First-principles data

| crystal | system | functional | remark | relative energy (wurtzite phase = 0) [meV per formula unit] |
|---|---|---|---|---|
| held-flat layered hexagonal AlN with As on the anion site at 8.33% occupancy | relaxed lattice, Al48N44As4 simulation cell | HSE06 on r2SCAN+rVV10 geometries | not checked against measurements | 341.5 |
| B3-type GaN with cation-site occupancies of 12.5% Mg and 4.17% W | unstressed, disorder represented by a single Ga40Mg6W2N48 quasirandom cell | GGA-PBEsol | not checked against measurements | 14.8 |
| planar-constrained hexagonal h-Zn0.67Mg0.33O doped with Sc on 4.17% of cation sites and charge-balanced by 2.08% cation vacancies | unstressed, disorder represented by a single Zn29Mg16Sc2O48 quasirandom cell | r2SCAN+rVV10 | not checked against measurements | 10.3 |
| cation-deficient rocksalt ZnO with 4.17% Ge and 4.17% compensating vacancies on the cation sublattice | unstressed, disorder represented by a single Zn44Ge2O48 quasirandom cell | HSE06 on r2SCAN+rVV10 geometries | the same calculation in r2SCAN+rVV10 missed its lab check | 196.0 |
| B3-type AlN with cation-site occupancies of 25% Mg and 25% Sn | unstressed, disorder represented by a single Al24Mg12Sn12N48 quasirandom cell | GGA-PBEsol | not checked against measurements | 25.8 |
| cubic (B1) Al0.75Sc0.25N with 4.17% cation-site Hf and 4.17% anion-site C substitution | unstressed, disorder represented by a single Al34Sc12Hf2C2N46 quasirandom cell | r2SCAN+rVV10 | this method missed its lab check | 156.9 |
| layered hexagonal BeO alloyed with Mg (4.17% of the cation sublattice), flat layers imposed | unstressed, disorder represented by a single Be46Mg2O48 quasirandom cell | r2SCAN+rVV10 | not checked against measurements | 285.3 |
| layered hexagonal (held flat) AlN with Zn on 12.5% of the cation sites and Ge on 12.5% of the cation sites | stress-free, one quasi-random Al36Zn6Ge6N48 cell | r2SCAN+rVV10 | not checked against measurements | 297.9 |
| B3-type AlN with cation-site occupancies of 4.17% In and 4.17% Gd | unstressed, disorder represented by a single Al44In2Gd2N48 quasirandom cell | DFT-LDA | not checked against measurements | 44.6 |
| layered hexagonal (held flat) ZnS with Ca on 8.33% of the cation sites | stress-free, one quasi-random Zn44Ca4S48 cell | r²SCAN | not checked against measurements | 288.5 |
| zinc blende BeO doped with 25% Zn on the cation sites | unstressed, disorder represented by a single Be36Zn12O48 quasirandom cell | HSE06 on r2SCAN+rVV10 geometries | not checked against measurements | 20.5 |
| Ga+Y co-substituted rocksalt AlN (cation-site fractions: 12.5% Ga, 12.5% Y) | unstressed, disorder represented by a single Al36Ga6Y6N48 quasirandom cell | DFT-LDA | the same calculation in r2SCAN+rVV10 missed its lab check | 293.6 |
| cubic zinc-blende ZnO with Ce substituted on 2.08% of the cation sites and 2.08% of the cation sites left vacant for charge compensation | unstressed, disorder represented by a single Zn46CeO48 quasirandom cell | GGA-PBEsol | not checked against measurements | 14.5 |
| Mg+Sn co-substituted rocksalt AlN (cation-site fractions: 16.7% Mg, 16.7% Sn) | unstressed, disorder represented by a single Al32Mg8Sn8N48 quasirandom cell | r²SCAN | the same calculation in r2SCAN+rVV10 missed its lab check | 324.9 |
| rock salt Al0.67Sc0.33N with Zn on 2.08% of the cation sites and Si on 2.08% of the cation sites | stress-free, one quasi-random Al30Sc16SiZnN48 cell | GGA-PBEsol | the same calculation in r2SCAN+rVV10 missed its lab check | 48.5 |
| layered hexagonal Zn0.67Mg0.33O alloyed with Be (4.17% of the cation sublattice), flat layers imposed | unstressed, disorder represented by a single Zn30Mg16Be2O48 quasirandom cell | HSE06 on r2SCAN+rVV10 geometries | not checked against measurements | 80.1 |